Computed values

According to PBEsol ΔSCF on r²SCAN+rVV10 geometries, a C atom (in C4H13AlN; bonded to 2 H, N and C) of the adsorbed product of the step O-H* + AlH3(NEtMe2) → O-AlH2(NEtMe2)* + H2 on hydroxylated α-Al₂O₃(0001) slab carrying 15.3 bridging OH groups per square nanometer of surface (coverage = 0.73/nm2) (remark: not checked against measurements; the product may have lower forms) has a core-level C 1s binding-energy shift (relative to C bonded to 2 H, N and C in gaseous AlH3(NEtMe2)) of -1.86 eV.

According to RPBE, diffusion of the interstitial O along the coincidence interface of Al3Sc(111) with Ru(0001) (matched at 3:13 surface cells, rotated by 16.1°, Ru strained by 2.7% and 2.7%) (remark: the same calculation in r2SCAN missed its lab check; an idealized interface) has a segregation energy referenced to the identical defect in bulk Al₃Sc (negative values favor segregation) of -0.47 eV.

At the HISS level, a defect pair of chlorine at the carbon position and beryllium at the silicon position (ClC–BeSi) in 4H-SiC (C on h and Si on k, m = 0 μB at charge +1, m = 1 μB at charge 0, q = +1 in a metastable configuration) (remark: such barriers missed their lab check, and real ones can be far lower) shows a hole capture barrier from Marcus theory (initial charge state 0) of 1.82 eV.

According to r2SCAN, sulfur-doped AlSb (F-43m) with a dopant concentration of 5.4×10²⁰ atoms/cm³ (3.12% of the antimony replaced) (neutral dopant in a periodic supercell, lattice parameters fixed at undoped r2SCAN+rVV10 values, -43m site symmetry) (remark: not checked against measurements) has an average first-shell distance around sulfur of 2.515 Å, a distance of S from the ideal lattice position of 0.00 Å and a mean radius R_1 of the replaced atom's first coordination shell in the dopant-free host of 2.667 Å.

At the PBEsol ΔSCF on r²SCAN+rVV10 geometries level, a Si atom (bonded to 2 Cl, and to 2 Si of the surface) of intact adsorbed SiCl2 on clean NiSi(010) slab (Miller indices referred to the Pnma cell with b shortest) (coverage = 0.89/nm2) (remark: its lab check passed, but had no case like this; the thin slab distorts; the surface is metastable, as it has a lower form; at best metastable, as a reacted form is lower) shows a Si 2p3/2 core-level binding energy (CLBE, Fermi-level reference, aligned to one measured peak) of 100.76 eV and a Si 2p3/2 core-level shift with respect to the substrate line of 0.99 eV.

At the RPBE level, diffusion of the Al vacancy along the coincidence interface of Al-terminated θ-CuAl2(001) with Ta-terminated WC-type TaN(0001) (matched at 3:15 surface cells, rotated by 15°, TaN strained by 0.1% and -3.7%) (remark: the same calculation in r2SCAN missed its lab check; an idealized interface) shows a segregation energy referenced to the identical defect in bulk CuAl₂ (negative values favor segregation) of -0.79 eV.

At the r²SCAN ΔSCF level, an In atom (with a share of the trapped electrons; neighbours O at 2.18, 2.19, 2.28, 2.31 and 2.52 Å; nearest metal In at 2.91 Å; 1.89 Å from the defect) at an O vacancy with one H 2.5 Å away (charge -1; as H on metal; the missing O was bonded to 2 In, 1 Ga and 1 Zn; the metals nearest to the vacant site are In at 1.8 Å, In at 1.9 Å, In at 2.7 Å, In at 3.3 Å and Ga at 3.6 Å) in amorphous indium gallium zinc oxide with an atomic ratio of In:Ga:Zn = 5:1:3 (remark: not checked against measurements; a learned potential made the glass; it may ionize in a larger cell; metals trap two of the electrons, and in HSE06 such forms are almost never as stable as charge +1; without the cell's charged background, about 0.2 eV higher per unit of positive charge) shows an In 3d XPS binding energy shift vs. the mean over In atoms in the defect-free film of -0.37 eV.

According to r²SCAN+rVV10//rev-vdW-DF2, the formation of Ir(CO)₃* and CH₂CHCH₂* from Ir(CH₂CHCH₂)(CO)₃* on the (111) facet of Ir already carrying 3.1 CH₂CHCH₂* per nm² (supercell area of 1.61 nm²) (remark: the same calculation in rev-vdW-DF2 missed its lab check on clean surfaces' barriers; the barrier may be far too high, as the path may not begin at the reactant's lowest pose) has an E_TS − E(gas-phase reactant) of -2.89 eV.